Computed values

We ran DFT (LDA) on tetragonal CdCaF$_4$ [P4/mmm, #123] (remark: doubtful: the cell and its end members may not have kept one structure) and found that its energy of mixing from CaF2 and CdF2 in the Fm-3m structure is -5.682 meV/atom.